Calculated properties

DFT (PBEsol) run on orthorhombic Sc₂GaN₃ (#71), with the lattice vectors of Sc₂InN₃ finished: mean nearest-neighbour distance = 2.250 Å, average nearest-neighbor distance at the 6-coordinate Ga site = 2.254 Å
DFT (PBE) run on orthorhombic SnSO₅ (#62), with the lattice vectors of TiSO₅ finished: mean nearest-neighbour distance = 1.587 Å, average nearest-neighbor distance at the 6-coordinate Sn site = 2.029 Å